Crystal & Case & Theory & Remark & Hf 4f7/2 BE (vs. E_vac of the adsorbate-free surface, one-point calibration to experiment) [eV] \\
\hline
bare m-HfO₂(001) surface & surface Hf atom (bonded to 4 O, and to 2 C of the adsorbate; 0.8 Å below the adsorbate-free surface's top heavy atom) beside intact adsorbed RuCp2, coverage = 0.95/nm2 & PBEsol ΔSCF on r2SCAN+rVV10 geometries & its lab check passed, but had no case like this; the surface is metastable, as it has a lower form; its calibration, in a metal, may not carry over; a bond of the surface opens; less sure, as electrons probably drifted into a level that the hole pulls down; less sure for a transition metal in a compound & 21.86 \\